DFT results

RPBE on r2SCAN geometries run on an extra Re atom in amorphous WN, relaxed from the largest voids, mean over sites (remark: the same calculation in r2SCAN missed its lab check; a learned potential made the glass; the glass settled further at some sites; some hops don't start from their lowest state; single hops understate the barrier to diffusion) finished: Em of the easiest single hop = 1.71 eV, saddle-point solution energy of the lowest-barrier hop vs. bulk Re = 2.80 eV
r2SCAN run on added La atom in a-Ta36Si14N50, initially placed in the largest voids and relaxed, averaged over sites (remark: this method missed its lab check; a learned potential made the glass; other atoms move most in some hops; the glass settled further at some sites; single hops understate the barrier to diffusion) finished: Em of the easiest single hop = 3.43 eV, saddle-point solution energy of the lowest-barrier hop vs. bulk La = 1.94 eV